the reaction Ni(CH3)Cl* + H* → NiCl* + CH4* on Al-terminated Ni2Al3(10-11) by harmonic transition-state theory on optB88-vdW//rev-vdW-DF2 (remark: the same calculation in rev-vdW-DF2 missed its lab check on barriers; the saddle is only one stage's, and another may be higher; DFT didn't follow the whole path) => log10 of the forward rate constant in s⁻¹ (200 °C, per site at unit coverages) -0.4, log10 of the forward rate constant in s⁻¹ (300 °C, per site at unit coverages) 2.0, log10 of the forward rate constant in s⁻¹ (400 °C, per site at unit coverages) 3.6, log10 of the backward rate constant in s⁻¹ (300 °C, per site at unit coverages) 1.5
bare Al(111) slab, Al atom (in AlCl2; bonded to 2 Cl, and to 2 Al of the surface) of the adsorbed product of the step AlCl3 → AlCl2* + Cl*, coverage 0.91 per nm² by r²SCAN ΔSCF on r²SCAN+rVV10 geometries (remark: not checked against measurements; the product may have lower forms) => core-level Al 2p3/2 binding-energy shift (relative to Al bonded to 3 Cl in gaseous AlCl3, after adding the adsorbate-free surface's work function) -5.15 eV, initial-state part of the Al 2p3/2 shift (relative to Al bonded to 3 Cl in gaseous AlCl3, after adding the adsorbate-free surface's work function) -1.57 eV, final-state (screening) part of the Al 2p3/2 shift (relative to Al bonded to 3 Cl in gaseous AlCl3, after adding the adsorbate-free surface's work function) -3.58 eV
B_Ge near the GeO₂/Ge(001) interface, 3.6 Å into the Ge from interface 1 by HISS (remark: one site in one model; shallow levels aren't counted) => stable charge across the gap of Ge -1 e
N on O's site near the interface of amorphous HfO2 on amorphous In2O3, 2.3 Å into the amorphous In2O3 from interface 1 by HISS (remark: one site in one model; the glass itself may hold the carrier; includes a wider rearrangement of the stack; the same calculation in HSE06 missed its lab check) => transition level above valence band of amorphous In2O3 (+5/+4) 2.14 eV, transition level above valence band of amorphous In2O3 (+4/+2) 2.33 eV, transition level above valence band of amorphous In2O3 (+2/-1) 2.67 eV
amorphous Ga-Zn-O with Ga:Zn = 1:2, O atom (bonded to 2 Ga and 1 Zn; 2.82 Å from the defect) at interstitial H (charge -1; as H on metal; nearest metals Ga at 1.7 Å, Zn at 1.7 Å, Ga at 2.6 Å, Zn at 2.9 Å and Zn at 3.3 Å) by DFT (r2SCAN) (remark: not checked against measurements; a learned potential made the glass; usually not the lowest form at this charge; without the cell's charged background, about 0.2 eV higher per unit of positive charge; with the core hole its sign may differ) => initial-state O 1s binding-energy shift (relative to its element's mean in the defect-free film) -0.07 eV, initial-state O 1s binding-energy shift (relative to the same atom without the defect) 0.07 eV
initially bare (110) surface of rutile TiO₂ after exchanging 5.2 oxygen atoms per square nanometer for 2 bromine atoms apiece, 1.15 nm² cell by r²SCAN+rVV10 (remark: a rebuilt layer, which a real surface needn't reach; from a provisional projection; sensitive to the slab's thickness) => mean ICOHP of the intact back bonds to O after the modification (surface Ti bonded to 1 Br of the added atoms) -4.52 eV
cubic Ga₃AlP₄ (P4̄3m), Rh_Ga, an ordered alloy, with the pure elements as reservoirs by r²SCAN with HSE06 band edges (remark: a lower state may be missing; not checked against measurements) => formation energy with Fermi level in mid gap 1.82 eV, most stable charge with Fermi level in mid gap 0.00 e
amorphous phase of In-Ga-Zn-O with 5:1:6 cation stoichiometry, O atom (bonded to 3 In and 1 Zn; 3.13 Å from the defect) at an O vacancy holding two H (charge +2; as one H on metal and a hydroxyl; the missing O was bonded to 2 In and 1 Ga; nearest metals Ga at 1.8 Å, In at 2.3 Å, In at 2.4 Å, Zn at 3.4 Å and Zn at 3.7 Å) by DFT (r2SCAN) (remark: such values missed their lab check; a learned potential made the glass) => quadrupole coupling C_Q of ¹⁷O -2.80 MHz, field-gradient asymmetry η 0.33
the gas-phase protolysis Ta(CH3O)2(OH)3 + H2O → Ta(CH3O)(OH)4 + CH3OH by transition-state theory with Eckart tunneling on PBE0-D3(BJ)//ωB97X-D3(BJ) (remark: the same calculation in ωB97M-V missed its lab check on rates; overstated, as the saddle lies below the reactants) => log10 of the rate constant in cm³ molecule⁻¹ s⁻¹ (100 °C, high-pressure limit) -13.7, log10 of the rate constant in cm³ molecule⁻¹ s⁻¹ (200 °C, high-pressure limit) -13.7, log10 of the rate constant in cm³ molecule⁻¹ s⁻¹ (300 °C, high-pressure limit) -13.6, log10 of the rate constant in cm³ molecule⁻¹ s⁻¹ (400 °C, high-pressure limit) -13.6
amorphous phase of In-Ga-Zn-O with 1:4:1 cation stoichiometry, O atom (neighbours Ga at 1.86 Å (which has 4 O), Ga at 1.86 Å (4 O), Ga at 2.08 Å (5 O), Zn at 2.38 Å (4 O); 3.11 Å from the defect) at an O vacancy holding one H (charge -1; as H on metal; the missing O was bonded to 1 In, 1 Ga and 1 Zn; nearest metals Zn at 2.2 Å, Ga at 2.2 Å, In at 2.5 Å, Ga at 2.8 Å and Zn at 3.1 Å) by LAK ΔSCF on r²SCAN geometries (remark: not checked against measurements; a learned potential made the glass; it may ionize in a larger cell; metals trap two of the electrons, and in HSE06 such forms are almost never as stable as charge +1; without the cell's charged background, about 0.2 eV higher per unit of positive charge) => core-level O 1s binding-energy shift (relative to its element's mean in the defect-free film) 0.47 eV
polar o-HfO₂ co-doped on the cation sublattice with Sr (3.12%) and Ta (6.25%), stress-free, one quasi-random Hf29Ta2SrO64 cell, single domain, axis 1 the long one and 3 along the polarization as counted from fluorite by DFT-PBEsol (remark: not checked against measurements) => piezoelectric constant d33 -2.0 pm/V, piezoelectric constant d31 -3.1 pm/V, piezoelectric constant d32 -1.8 pm/V, piezoelectric constant d15 -2.3 pm/V, piezoelectric constant d24 8.3 pm/V, piezoelectric constant d33,f of a clamped film (along c) -3.59 pm/V
A-type La₂O₃, Fe_La, net spin 7 μB at charge +2 and 6 μB at charge +1 by HISS (remark: such values missed their lab check) => relaxation energy (charge +2, from the geometry of charge +1) 1.13 eV, Huang Rhys factor (charge +2, from the geometry of charge +1) 54, effective phonon energy (charge +2, along the +2/+1 configuration coordinate) 17 meV, relaxation energy (charge +1, from the geometry of charge +2) 1.37 eV, Huang Rhys factor (charge +1, from the geometry of charge +2) 56, effective phonon energy (charge +1, along the +2/+1 configuration coordinate) 21 meV
the reaction BH3* → BH2* + H* on Mo(321) precovered with 7.2 Cl per nm², 1.11 nm² cell by RPBE//rev-vdW-DF2 (remark: the layer rearranges into a higher form than its reference, and a lower one may exist; any barrier to entering the layer is left out; the top lies below the separated reactants or products) => energy of the transition state relative to the gas-phase reactant -1.58 eV
TiN(001)/m-ZrO₂(010)/TiN(001) stack with 5.5 extra O atoms per nm², O atom (bonded to 2 Zr at 1.98 to 2.39 Å and 1 Ti at 1.99 Å; 2.7 Å from the defect's centre; 2.1 Å into the monoclinic ZrO2(010) from the electrode's outer plane) at Cl on N's site (in the electrode's outer plane) in a stack by r²SCAN ΔSCF (remark: atoms' shifts narrowly missed their lab check; one small model of the interface; the oxide's binding energies are probably too high) => core-level O 1s binding energy (from the Fermi level, calibrated to one measured line) 529.76 eV
amorphous In-Ga oxide (In:Ga = 1:2), In atom (neighbours O at 2.19, 2.21, 2.22, 2.24, 2.26 and 2.45 Å; nearest metal Ga at 3.10 Å; 7.64 Å from the defect) at an O vacancy holding one H (charge 0; as H on metal; the missing O was bonded to 4 In; nearest metals In at 2.0 Å, In at 2.3 Å, In at 2.4 Å, Ga at 3.4 Å and Ga at 3.6 Å) by LAK on r²SCAN geometries (remark: a learned potential made the glass; it may ionize in a larger cell; this form is never the stable one in HSE06) => net s spin on the atom (in its PAW sphere) 0.008 electrons, net p spin on the atom (in its PAW sphere) 0.001 electrons, net d spin on the atom (in its PAW sphere) 0.000 electrons
γ-polytype InSe (R3m) where Zn occupies 6.25% of the In sites, dopant density 1.1 × 10²¹ cm⁻³, bulk layered crystal, periodic array of neutral dopants, site beside 3 Se and 1 In (in its layer's lower half, along z), at the undoped r2SCAN+rVV10 lattice, site symmetry 3m by r²SCAN on r²SCAN+rVV10 geometries (remark: not checked against measurements; another form is close in energy, and other methods may prefer it) => change from spin-orbit coupling in the Fermi level's depth in the band (undoped host with as many holes in rigid bands) 0.014 eV
β-Ga2O3 (C2/m), In on Ga's site next to Mg on Ga's site, charge 0, spin 1/2, on the Ga site with 6 O at a mean 2.00 Å and the Ga site with 6 O at a mean 2.00 Å, about C1 symmetry, nucleus: Ga with 4 O at 1.81 to 1.91 Å, 1.91 Å from the atom with the most spin by PBEsol on HSE06 geometries => quadrupole coupling eQVzz/h of ⁶⁹Ga 24.8 MHz, net spin on the atom (in its Voronoi cell) -0.003 electrons
alpha-Si₃N₄ (P31c), Y_Si, on the 6c site with 4 N neighbours at a mean 1.74 Å by DD-RSH-CAM (remark: the carriers may be the host's own; a charge may not be stable; this method missed its lab check) => transition level above valence band (-1/-3) 6.44 eV, transition level below conduction band (-1/-3) 0.82 eV
gas-phase reaction of YCl₃ with HN(CH₃)₂ to form Y(N(CH₃)₂)Cl₂ by proton transfer and HCl elimination by ωB97X-D3(BJ) => reaction entropy at 298 K and 1 bar -14.7 J/(mol K), zero-point contribution to the reaction enthalpy -14.6 kJ/mol
amorphous phase of In-Ga-Zn-O with 3:2:1 cation stoichiometry, In atom (neighbours O at 2.14, 2.14, 2.15, 2.40 and 2.49 Å; H at 1.80 Å; nearest metal In at 3.16 Å; 1.8 Å from the defect) at an O vacancy holding one H (charge +1; as H on metal; the missing O was bonded to 3 In; nearest metals In at 2.0 Å, In at 2.5 Å, In at 3.2 Å, In at 3.3 Å and Ga at 3.5 Å) by r²SCAN ΔSCF (remark: not checked against measurements; a learned potential made the glass; without the cell's charged background, about 0.2 eV higher per unit of positive charge) => core-level In 3d binding-energy shift (relative to its element's mean in the defect-free film) 0.06 eV
H_int in a-InGaSnZnO, In:Ga:Sn:Zn = 2:1:1:2, 145-atom sample no. 3 by HISS + transition-state theory with r²SCAN prefactors (remark: a learned potential made the glass; the activation energy is too high, to judge by measurements on In-Ga-Zn oxides) => log10 of the defect's diffusivity in cm²/s (charge +1, at 100 °C) -16.0, log10 of the defect's diffusivity in cm²/s (charge +1, at 200 °C) -12.9, log10 of the defect's diffusivity in cm²/s (charge +1, at 300 °C) -11.0, log10 of the defect's diffusivity in cm²/s (charge +1, at 400 °C) -9.6
rutile SnO₂, In_Sn, net spin 2 μB at charge +1 and 1 μB at charge 0 by hybrid DFT (HSE06) => mass-weighted displacement ΔQ between the charge states (+1/0) 3.41 amu^½ Å, largest displacement of an atom between the charge states (+1/0) 0.17 Å
rutile GeO2 (P42/mnm), As on Ge's site next to a vacancy of O, charge 0, spin 1/2, about Cs symmetry, nucleus: Ge with 5 O at 1.87 to 1.96 Å, with the most spin by PBEsol on HSE06 geometries (remark: this charge is never the stable one; the isotropic part lacks core polarization) => isotropic ⁷³Ge hyperfine coupling a -607 MHz, axial ⁷³Ge hyperfine coupling b (A∥ = a + 2b) -9.40 MHz
orthorhombic MoCo₂B₄ (Immm) by TASK (remark: not checked against measurements) => ballistic conductance per area (across the (001) plane) 0.396 ×10¹⁵ S/m², ballistic conductance per area (across the (100) plane) 0.517 ×10¹⁵ S/m², ballistic conductance per area (across the (010) plane) 0.592 ×10¹⁵ S/m², ballistic conductance per area (across the (110) plane) 0.576 ×10¹⁵ S/m², ballistic conductance per area (across the (101) plane) 0.514 ×10¹⁵ S/m², ballistic conductance per area (across the (011) plane) 0.582 ×10¹⁵ S/m²
gas-phase abstraction Rh(C2H4)2(acac) + Cl → Rh(CH3C(O)CHC(CH2)O)(C2H4)2 + HCl, acac: acetylacetonate by r²SCAN-D4//ωB97X-D3(BJ) (remark: the same calculation in ωB97M-V missed its lab check on activation energies; the saddle lies below the separated products; a lower saddle may exist) => activation enthalpy at 298 K (from separated reactants, doublet path) -56.8 kJ/mol
N on Si's site with added H near the interface of Si3N4 on Si(001), 4.3 Å into the Si from interface 1 by DFT (r2SCAN) (remark: one site in one model; the passivant doesn't stay bonded at the defect; not checked against measurements) => binding energy (positive if bound) relative to interstitial H 8.5 Å into the Si (Fermi level at the VBM of Si) 0.85 eV, binding energy (positive if bound) relative to interstitial H 8.5 Å into the Si (Fermi level at mid-gap of Si) 1.60 eV, binding energy (positive if bound) relative to interstitial H 8.5 Å into the Si (Fermi level at the CBM of Si) 1.99 eV
the aqueous cleavage of the Zr-O bond of Zr(OH)3-OZr(OH)3 (a cluster model of ZrO2) by F⁻, 4 further explicit waters, etchant at 1 mol/L, a path on which the metal first binds the new group by LC-ωPBE-D3(BJ)/SMD//B3LYP-D4 (remark: this method missed its lab check; the change with temperature is unreliable; the metal has fewer neighbors than in many solids, so may react far more easily than its film; the metal may hold too few waters; ωB97M-V's barriers on metals are below measured ones; forms with a further bridge, which can be much lower, were left out) => log10 of the Eyring rate per bond in s⁻¹ (80 °C, 1 mol/L of etchant) 4.8
clean Ge(001)-(2×1), neutral S atom on Ge's site, 1.28 nm² cell by RPBE//r²SCAN+rVV10 (remark: r2SCAN+rVV10 missed its lab check; includes a rearrangement of the surface; may include the trapping of the dopant's carrier) => segregation energy from the ninth atomic layer to the fourth atomic layer (under a dimer row) (negative if favourable) -1.14 eV
polar orthorhombic (Pca21) ZrO2 with Si on 3.12% of the cation sites and Ce on 3.12% of the cation sites, stress-free, one quasi-random Zr30SiCeO64 cell, uniform polarization reversal with the polar and spacer layers swapping roles by HSE06 on r²SCAN+rVV10 geometries => calculated band gap (at the transition state) 4.05 eV
a free-standing (-111) film of 6 cation layers cut from monoclinic (P21/c) Hf0.5Zr0.5O2, Hf and Zr in alternate planes, bare, doped with 1 Be for Hf and 1 O vacancy per 44 Å² cell, dopants in the middle layers by r²SCAN+rVV10 (remark: not checked against measurements; the k-mesh can miss a band edge) => ionisation energy (face with the higher vacuum level) 6.82 eV, ionisation energy (face with the lower vacuum level) 6.49 eV, electron affinity (face with the higher vacuum level) 3.42 eV, electron affinity (face with the lower vacuum level) 3.09 eV, calculated band gap (counting any surface states) 3.40 eV
SiH₃SiH₂ adsorbed on Co/Si-terminated CoSi(100) precovered with 3.2 Me-amd per nm², 1.56 nm² cell, Me-amd: N,N'-dimethylacetamidinate by rev-vdW-DF2 (remark: this method missed its lab check on clean surfaces; the layer has a lower arrangement that the search missed) => formation energy (against SiH4(g) and H2(g)) -0.53 eV
Ru (P63/mmc), cleavage through a sheet of Al on Ru sites in the (0001) plane, 7.9 Al per nm² or 1 per 2 primitive cells of the plane, neutral cell, cut between atomic planes 2.13 Å apart by r²SCAN+rVV10 on r²SCAN geometries (remark: the same calculation in r2SCAN missed its lab check; r2SCAN probably overstates the clean faces' magnetism) => change in the relaxed work of separation per Al atom (its segregation energy from the crystal to the new surface, negative if it embrittles) -0.89 eV, relative change in the relaxed work of separation (from the pure crystal's) -17.2 %